We ran transition-state theory on rev-vdW-DF2//r2SCAN+rVV10 on the reaction MoH2(C5H5)* + H2 → MoH3* + CpH on methylated amorphous SiO2 (a model of SiOCH), with 2.8 Si-CH3 and 1.4 OH per nm², carrying the product of O-H* + MoCp2H2 → O-MoH2(C5H5)* + CpH (1.45 nm² supercell, gas pressure 10 Pa) (remark: not checked against measurements; a higher saddle may lie on the way; an unconfirmed saddle; one patch of a glass that a learned potential made; the slab may have a lower form) and found that its log10 of the net rate per site in s⁻¹, ignoring competing reactions (150 °C) is -30.0, its log10 of the net rate per site in s⁻¹, ignoring competing reactions (250 °C) is -22.7, its log10 of the net rate per site in s⁻¹, ignoring competing reactions (350 °C) is -17.7 and its log10 of the net rate per site in s⁻¹, ignoring competing reactions (450 °C) is -14.2.

When the reaction HfCl4 → HfCl3* + Cl* at a full inhibitor layer of FC6H4NH2 (bound by FC6H4NH2 → C6H5NF* + ½ H2; 2.7 per nm²), less one molecule per cell, on bare W(110) (1.48 nm² cell, gas at 10 Pa) is calculated with transition-state theory on rev-vdW-DF2//r2SCAN+rVV10 (remark: not checked against measurements; from a constrained structure, not a true saddle; with estimated vibrations), the log10 of the net rate per site in s⁻¹, ignoring competing reactions (150 °C) is 4.2, the log10 of the net rate per site in s⁻¹, ignoring competing reactions (250 °C) is 4.1 and the log10 of the net rate per site in s⁻¹, ignoring competing reactions (350 °C) is 4.1.

When the reaction O-H* + Hf(OtBu)4 → O-Hf(OtBu)3* + tBuOH (Hf(OtBu)4 = tetrakis(tert-butoxo)hafnium) on TiN(111) ending in a complete oxygen layer at the would-be nitrogen sites, with every third O atom bonded to H (1.62 nm² supercell, gas pressure 10 Pa) is calculated with transition-state theory on rev-vdW-DF2//r2SCAN+rVV10 (remark: this method missed its lab check on sticking probabilities; a lower, reacted state exists; no saddle was found), the log10 of the net rate per site in s⁻¹, ignoring competing reactions (150 °C) is 4.0, the log10 of the net rate per site in s⁻¹, ignoring competing reactions (250 °C) is 2.2, the log10 of the net rate per site in s⁻¹, ignoring competing reactions (350 °C) is 0.4 and the log10 of the net rate per site in s⁻¹, ignoring competing reactions (450 °C) is -0.9.

When the reaction MoO2Cl2 → MoO2Cl* + Cl* at a full inhibitor layer of (dimethylamino)trimethylsilane (bound by SiMe3(NMe2) → SiC3H9* + C2H6N*; 1.1 per nm²) on Ru(0001), with a quarter layer of O in hcp hollows (2×2) (1.76 nm² cell, gas at 10 Pa) is calculated with transition-state theory on rev-vdW-DF2//r2SCAN+rVV10 (remark: not checked against measurements; an upper limit; its electronic state is in doubt; with estimated vibrations), the log10 of the net rate per site in s⁻¹, ignoring competing reactions (250 °C) is 4.2, the log10 of the net rate per site in s⁻¹, ignoring competing reactions (400 °C) is 3.7 and the log10 of the net rate per site in s⁻¹, ignoring competing reactions (550 °C) is 0.8.

We ran transition-state theory on HSE06-D3(BJ)//r2SCAN+rVV10 on the reaction O-H* + Hf(OtBu)4 → O-Hf(OtBu)3* + tBuOH (Hf(OtBu)4 = tetrakis(tert-butoxo)hafnium) at a full inhibitor layer of (dimethylamino)trimethylsilane (bound by SiMe3(NMe2) + H* → SiC3H9* + C2H7N; 2.5 per nm²) on a-HfO2 with a surface OH coverage of 6.7 per nm² (1.19 nm² supercell, gas pressure 10 Pa) (remark: not checked against measurements; a surface atom is drawn up, over an unknown barrier; an unconfirmed saddle; crowded by its periodic images; one patch of a glass that a learned potential made; the top may be a constrained point on the way into the layer; with estimated vibrations) and found that its log10 of the net rate per site in s⁻¹, ignoring competing reactions (150 °C) is -12.8, its log10 of the net rate per site in s⁻¹, ignoring competing reactions (250 °C) is -11.7 and its log10 of the net rate per site in s⁻¹, ignoring competing reactions (350 °C) is -10.8.

When the reaction C2H5S2* → C2H4S + SH* at a full inhibitor layer of 1,2-ethanedithiol (bound by ethanedithiol → C2H5S2* + ½ H2; 6.1 per nm²) on bare Cu(111) (1.48 nm² cell) is calculated with transition-state theory on optB88-vdW//r2SCAN+rVV10 (remark: r2SCAN+rVV10 missed its lab check on layers' densities and losses; its electronic state is in doubt; with estimated vibrations), the log10 of the net rate per site in s⁻¹, ignoring competing reactions (150 °C) is -7.8, the log10 of the net rate per site in s⁻¹, ignoring competing reactions (250 °C) is -3.8, the log10 of the net rate per site in s⁻¹, ignoring competing reactions (350 °C) is -1.1 and the log10 of the net rate per site in s⁻¹, ignoring competing reactions (450 °C) is 0.9.

When the reaction Cl* + Hf(NEtMe)4 → NEtMe* + HfCl(NEtMe)3 (Hf(NEtMe)4 = tetrakis(ethylmethylamido)hafnium) on β-Si3N4(0001) with 6.0 Cl and 6.0 NH per nm² (1.50 nm² cell, gas at 10 Pa) is calculated with transition-state theory on ωB97M-V//r2SCAN+rVV10 (remark: r2SCAN+rVV10 missed its lab check on sticking probabilities), the log10 of the net rate per site in s⁻¹, ignoring competing reactions (150 °C) is -26.9, the log10 of the net rate per site in s⁻¹, ignoring competing reactions (250 °C) is -23.0, the log10 of the net rate per site in s⁻¹, ignoring competing reactions (350 °C) is -20.3 and the log10 of the net rate per site in s⁻¹, ignoring competing reactions (450 °C) is -18.4.

We ran transition-state theory on rev-vdW-DF2//r2SCAN+rVV10 on the reaction O-H* + WOCl4 → O-WOCl3* + HCl at a full inhibitor layer of (dimethylamino)trimethylsilane (bound by SiMe3(NMe2) + H* → SiC3H9* + C2H7N; 2.7 per nm²) on amorphous Al2O3 with 7.2 OH per nm² (1.11 nm² cell, gas at 10 Pa) (remark: not checked against measurements; one patch of a glass that a learned potential made; the slab has a lower form; with estimated vibrations) and found that its log10 of the net rate per site in s⁻¹, ignoring competing reactions (250 °C) is -8.1, its log10 of the net rate per site in s⁻¹, ignoring competing reactions (400 °C) is -6.5 and its log10 of the net rate per site in s⁻¹, ignoring competing reactions (550 °C) is -5.5.